crystal  space group  theory  remark  total energy with respect to the Ibam structure [meV per atom]
CdI2-type SiS2  P-3m1  r²SCAN  doubtful: it includes the strain energy of another functional's geometry  133.6